Simulation summary

Zn(C2H5)2 on bare Pd(111), coverage 0.95 per nm², reacted: split into ZnC2H5 (on Pd) and C2H5 (on Pd), 1 Zn-C bond opened by vdW-DF2 -> shortest C(adsorbate)-Pd(surface) bond length 2.12 angstrom